KTlH2F4 (space group I422) / GGA-PBEsol / electron effective mass: 0.91 m₀
Au4Se4Br3F (space group P1) / HLE16 / electron effective mass: 0.44 m₀
Zr4Rh4BiSb3 (space group P-43m) / DFT-LDA / electron effective mass: 1.71 m₀
SiBiTe3 (space group P-31m) / r²SCAN+D3(BJ) / electron effective mass: 0.25 m₀
ZrSn3S7Se (space group P3m1) / rVV10 / electron effective mass: 0.58 m₀
SrGeAs2O8 (space group C2/m) / mBEEF / electron effective mass: 0.48 m₀
TaIrSi (space group F-43m) / WC / electron effective mass: 0.25 m₀
Pb2Zn2S3Se (space group P3m1) / GGA-PBEsol / electron effective mass: 0.38 m₀
RbNaPtH2 (space group R3m) / r²SCAN / electron effective mass: 0.54 m₀
TiSn2S3Se3 (space group P3m1) / rVV10 (remark: doubtful: the gap is so narrow that the bands may be inverted) / electron effective mass: 0.60 m₀
Sr2Pb4Te5S (space group C2/m) / DFT-LDA / electron effective mass: 0.17 m₀
Li2AgSbS4 (space group I-42m) / optB88-vdW / electron effective mass: 0.28 m₀